monoclinic Hf2P3I3 in Pm, nanosheet, 2L
functional: PBE+D3(BJ)
remark: doubtful: differences from other cells or methods may come from unequal k-meshes, smearings or other settings
near-Fermi-level density of states (DOS, window half-width ≈ 0.2 eV): 0.214 states/eV per atom

orthorhombic PtSn4 in Ccce, (001) surface plane, film 9.6 angstroms in thickness
functional: DFT-PBE
remark: doubtful
near-Fermi-level density of states (DOS, window half-width ≈ 0.2 eV): 0.531 states/eV per atom

Ni2GeSi in Pmn21, (100) surface, 10.2 Å film
functional: AM05
near-Fermi-level density of states (DOS, window half-width ≈ 0.2 eV): 0.393 states/eV per atom

orthorhombic Mn2FeO6 in Cmce, nanosheet, 1L
functional: DFT (LDA)
remark: not the ground state
near-Fermi-level density of states (DOS, window half-width ≈ 0.2 eV): 0.681 states/eV per atom
degree of spin polarisation around EF: -99.59 %
largest atomic spin magnetic moment: 2.719 μB